First-principles data

crystal & system & theory & remark & change in adsorption energy from the clean surface (positive if weaker) [eV] \\
\hline
CHOH adsorbed on Mo(110) precovered with 1.1 PhMe per nm² & 1.75 nm² cell & RPBE//rev-vdW-DF2 & the same calculation in rev-vdW-DF2 missed its lab check on clean surfaces; an adsorbed state may be short-lived; the clean surface's cell may differ in width & 0.11 \\
CH3 adsorbed on Ru(10-15) precovered with 0.6 cymene per nm² & 1.69 nm² cell, cymene: p-cymene & optB88-vdW//rev-vdW-DF2 & the same calculation in rev-vdW-DF2 missed its lab check on clean surfaces; the search may have missed a lower arrangement of the layer; the clean surface's cell may differ in width & 0.02 \\
atomic H adsorbed on Ir(211) precovered with 1.6 hfac per nm² & 1.82 nm² cell, hfac: hexafluoroacetylacetonate & r2SCAN+rVV10//rev-vdW-DF2 & the same calculation in rev-vdW-DF2 missed its lab check on clean surfaces; the clean surface's cell may differ in width & 0.05 \\